aqueous oxidation of the Si-H bond of Si-H on the dimer of a nine-atom cage cut from Si(100) and capped with H (a cluster model of silicon) by peracetic acid, 3 further explicit waters, etchant at 1 mol/L, one-step oxidation | ωB97M-V/C-PCM//B3LYP-D4 (remark: this method missed its lab check; probably too high, as this functional overestimates saddles with a long O-O bond) | ΔG‡ vs separated reactants (Si–O and H–O formation, Si–H and O–O cleavage, transfer of 2 H, 25 °C): 147.1 kJ mol⁻¹
titanium–lutetium neutral-atom pair in isolation, lowest electronic state found, spin-unrestricted | scalar-relativistic MP2 (remark: less sure, as one determinant describes the pair poorly; unlike r2SCAN's) | Nα − Nβ at R = 2 Å: 1
ZnInGaO4 [R3m], Fe on In's site, ordered model, neutral, 5 unpaired electrons | HSE06 | Fe–O distance to the 3 nearest O neighbors: 2.07 angstrom | k_stretch(Fe–O) for the 3 nearest O atoms: 1.6 eV/Å² | distance from Fe to each of its 4th through 6th closest O neighbors: 2.10 angstrom | k_stretch(Fe–O) for the 4th–6th nearest O: 0.8 eV/Å²
tBuNH2 adsorbed on Si(100)-(2×1), with one OH and one H on each dimer, and every OH on the same side of the row, coverage 0.85 per nm², intact | r2SCAN+rVV10 | substrate deformation energy E_def,sub: 0.23 eV | adsorbate distortion energy: 0.01 eV | interaction energy between the deformed adsorbate and the deformed surface: -1.17 eV | nonlocal dispersion contribution to the adsorption energy: -0.26 eV
the gas-phase ligand exchange MoH2Cp2 + Al(CH3)3 → MoH(CH3)Cp2 + AlH(CH3)2 | ωB97M-V//ωB97X-D3(BJ) | Eckart tunneling coefficient of the highest-lying transition state at 100 °C: 1.2 | Eckart tunneling coefficient of the highest-lying transition state at 200 °C: 1.1 | Eckart tunneling coefficient of the highest-lying transition state at 300 °C: 1.1 | Eckart tunneling coefficient of the highest-lying transition state at 400 °C: 1.1
gas-phase electron–SeO₂Br collision process yielding the SeO₂⁺ fragment ion, a neutral Br atom and 2 free electrons | ωB97M-V//ωB97X-D3(BJ) (remark: not checked against measurements) | thermodynamic threshold energy at 0 K: 11.65 eV
amorphous SiO2 with 4.1 OH per nm², HCOOH adsorbed, 1.45 nm² cell, gas at 10 Pa | transition-state theory on optB88-vdW//r2SCAN+rVV10 (remark: not checked against measurements; one patch of a glass that a learned potential made; the slab has a lower form) | log10 θeq of the intact molecule at 250 °C, neglecting reactions: -4.8
rutile magnesium difluoride [P4₂/mnm], aluminum on the magnesium site, with the pure elements as reservoirs | HSE06 (remark: a lower state may be missing; not checked against measurements) | formation energy for EF in the middle of the band gap: -0.42 eV | energetically most favorable charge state, Fermi level halfway between VBM and CBM: 1 e | formation energy in the +1 charge state with the Fermi level at the valence band maximum: -5.16 eV
monoclinic zirconium(IV) oxide, nitrogen–tantalum complex (N_O–Ta_Zr), charge 0, at a 4-fold site of O, C1 symmetry, atom: the defect's N, with 1 Ta, 3 Zr and 3 O as neighbours | PBEsol at r2SCAN's lattice | Einstein wavenumber ν̃_E in the stiffest direction with the remaining atoms held fixed: 672 1/cm
4H-carborundum [P6₃mc], fluorine–vacancy complex (F_C–V_C), in its lowest form at each charge | DD-r2SCAN (remark: not checked against measurements) | lowest diagonal component of the elastic dipole tensor in its principal axes, for charge state -1 and a Fermi level at the valence band edge (positive if it swells the crystal): -3.0 eV | middle eigenvalue of the elastic dipole tensor, charge state -1, EF at the valence band maximum (positive for lattice expansion): 5.1 eV | highest elastic dipole principal value for the defect with charge -1, Fermi level at the top of the valence band (expansion positive): 15.8 eV
TiCpCl3 adsorbed on Si-terminated C54-TiSi2(111) precovered with 7.3 CH3 per nm², 1.36 nm² cell | optB88-vdW//rev-vdW-DF2 (remark: the same calculation in rev-vdW-DF2 missed its lab check on clean surfaces; the surface itself rearranges; the layer rearranges into a lower form than its reference; may include a further rebuilding of the surface) | E_ads (negative if bound): -0.83 eV | adsorption energy relative to that on the clean surface (positive = destabilized): -0.12 eV
bare (1̄11) surface of monoclinic HfO₂, surface Hf atom (bonded to 6 O and 2 H, and to B of the adsorbate; 1.3 Å below the adsorbate-free surface's top heavy atom) beside reacted B2H6 (rearranged), coverage 0.76 per nm² | r2SCAN ΔSCF on r2SCAN+rVV10 geometries (remark: its lab check passed, but had no case like this; its calibration, in a metal, may not carry over; other products may be lower; less sure for a transition metal in a compound) | Hf 4f7/2 XPS peak position on a binding-energy scale zeroed at the adsorbate-free surface's vacuum level and calibrated with one measured line: 21.67 eV
bare (111) face of copper, HfCl4 adsorbed on a full inhibitor layer of ethanol (bound by EtOH → C2H5O* + ½ H2; 4.7 per nm²), less one molecule per cell,, 1.48 nm² cell | transition-state theory on r2SCAN+rVV10 (remark: not checked against measurements; includes a rearrangement of the surface; the inhibitors move aside, over an unknown barrier; with estimated vibrations) | molecular desorption activation energy from the local Arrhenius slope at 250 °C: 2.47 eV | log10(A_des / s⁻¹) for molecular desorption at 250 °C: 16.8 | decadic logarithm of the molecular desorption rate constant in s⁻¹ at 150 °C: -12.6 | decadic logarithm of the molecular desorption rate constant in s⁻¹ at 250 °C: -7.0 | decadic logarithm of the molecular desorption rate constant in s⁻¹ at 350 °C: -3.2
pristine NiO(100) surface, reaction Ni* + NbF5(g) → [1 Nb in Ni's place, with 3 F adsorbed]* + NiF2(g) at a top Ni atom (originally bonded to 5 O), 1.38 nm² cell | r2SCAN+rVV10 (remark: not checked against measurements) | reaction energy ΔE of the surface conversion: 1.07 eV
the first intermediate in the aqueous cleavage of the Al-O bond of Al(OH)2(H2O)-OSi(OH)3 (a cluster model of a silicate of Al) by HO2⁻ (keeping its O-O bond), 3 further explicit waters, etchant at 1 mol/L, a path on which the metal first binds the new group; at this point: with the bond whole and a new group other than water on the metal | B3LYP-D4/C-PCM | d(Al–O) for the bond to the leaving group: 1.748 angstrom
rhombohedral perovskite lanthanum aluminium oxide, fluorine interstitial, in the lowest form on its migration path | HSE06 (remark: rough, as the host's stress is far from linear; a rival form or path lies close; depends on the cell's size; not checked against measurements) | relaxation volume at charge -1, Fermi level at the top of the valence band: 13.9 Å³ | relaxation volume ΔV_rel of the -1 charge state, Fermi energy at the conduction band edge: 15.4 Å³
Zn(iPr)2 adsorbed on hydroxylated α-Al2O3(0001), with 15.3 bridging OH per nm², coverage 0.73 per nm², intact | ωB97M-V//r2SCAN+rVV10 (remark: not checked against measurements) | adsorption energy E_ads (negative = exothermic): -0.98 eV
amorphous phase of In-Ga-Zn-O with 5:1:3 cation stoichiometry, Zn atom (bonded to 4 O and 1 H; to 4 O without the defect; 1.76 Å from the defect) at interstitial H (charge -1; as H on metal; nearest metals Zn at 1.7 Å, Zn at 1.8 Å, Zn at 1.9 Å, In at 3.3 Å and In at 3.3 Å) | r2SCAN (remark: such values missed their lab check; a learned potential made the glass; usually not the lowest form at this charge) | electric quadrupole interaction constant C_Q(⁶⁷Zn): 13.5 MHz | EFG asymmetry parameter η: 0.81
Si₂H₆(ad) + Cl(ad) → SiH₃SiH₂(ad) + HCl(ad) on RhSi(011) (MnP prototype, Si termination, b < a < c) | harmonic transition-state theory on optB88-vdW//rev-vdW-DF2 (remark: the same calculation in rev-vdW-DF2 missed its lab check on barriers; a lower minimum lies just before the saddle; further bonds break past the saddle) | log10 k_fwd (s⁻¹ per site, unit coverages) at 200 °C: 0.8 | log10 k_fwd (s⁻¹ per site, unit coverages) at 300 °C: 3.0 | log10 k_fwd (s⁻¹ per site, unit coverages) at 400 °C: 4.5
the aqueous cleavage of the Hf-O bond of Hf(OH)3-OAl(OH)2(H2O) (a cluster model of doped or mixed HfO2) by HF2⁻, 3 further explicit waters, etchant at 1 mol/L, a path on which the metal first binds the new group | ωB97M-V/SMD//B3LYP-D4 (remark: this method missed its lab check; the metal has fewer neighbors than in many solids, so may react far more easily than its film; the metal may hold too few waters; ωB97M-V's barriers on metals are below measured ones; forms with a further bridge, which can be much lower, were left out) | effective activation Gibbs energy at 25 °C (maximum rise above the lowest preceding minimum, reactants included): 60.8 kJ mol⁻¹ | lg(k/s⁻¹) per bond from Eyring theory at 25 °C and c(etchant) = 1 mol/L: 2.1
I2 adsorbed on Si-terminated tetragonal WSi2(112) | detailed balance with unit sticking on RPBE//rev-vdW-DF2 (remark: the same calculation in rev-vdW-DF2 missed its lab check on binding energies; some starts fell apart, so it may be short-lived) | log10 of the rate constant for desorption in s⁻¹ at 200 °C: 7.8 | log10 of the rate constant for desorption in s⁻¹ at 300 °C: 9.1 | log10 of the rate constant for desorption in s⁻¹ at 400 °C: 10.0
transition state in the aqueous cleavage of the Ge-Ge bond of Ge(SiH3)2(OH)-GeH3 (a cluster model of SiGe) by HF, 3 further explicit waters, etchant at 1 mol/L, direct path with no adduct; at this point: Ge-F forms, Ge-Ge breaks and 4 H transfers | B3LYP-D4/C-PCM | Ge(central)–Ge(leaving) bond length: 3.475 angstrom | imaginary-mode frequency νi (magnitude): 659 1/cm | d(Ge–F) of the forming bond: 1.836 angstrom | ∠(incoming group···central atom–leaving group): 170 deg
amorphous Si3N4 with 4.3 NH2 and 4.3 NH per nm², reaction N-H* + Ru(cymene)(chd) → N-Ru(cymene)(chd·H)* (Ru(cymene)(chd) = (1,3-cyclohexadiene)(p-cymene)ruthenium), 1.16 nm² cell, gas at 10 Pa | transition-state theory on rev-vdW-DF2//r2SCAN+rVV10 (remark: this method missed its lab check on sticking probabilities; a lower path may exist; crowded by its periodic images; its edge-sharing tetrahedra may be unusually reactive; one patch of a glass that a learned potential made; the product can fall back, so it assumes a further step that takes 1 s; the slab has a lower form) | log10(r_net / s⁻¹) per site at 150 °C, competing reactions neglected: -14.6 | log10(r_net / s⁻¹) per site at 250 °C, competing reactions neglected: -14.7 | log10(r_net / s⁻¹) per site at 350 °C, competing reactions neglected: -14.7 | log10(r_net / s⁻¹) per site at 450 °C, competing reactions neglected: -14.7
pristine TiN(100), reaction [C5H7O2]* + Ru(EtCp)2 → EtCp* + [C5H7O2]Ru(EtCp)* (Ru(EtCp)2 = bis(ethylcyclopentadienyl)ruthenium) at a full inhibitor layer of acetylacetone (enol) (bound by Hacac → C5H7O2* + ½ H2; 3.4 per nm²), less one molecule per cell,, 1.78 nm² cell, gas at 10 Pa | transition-state theory on optB88-vdW//r2SCAN+rVV10 (remark: not checked against measurements; a structure isn't fully relaxed; from a constrained structure, not a true saddle; its electronic state is in doubt; the final products' energy is unknown; with estimated vibrations) | log10(r_net / s⁻¹) per site at 150 °C, competing reactions neglected: -47.2 | log10(r_net / s⁻¹) per site at 250 °C, competing reactions neglected: -38.3 | log10(r_net / s⁻¹) per site at 350 °C, competing reactions neglected: -32.3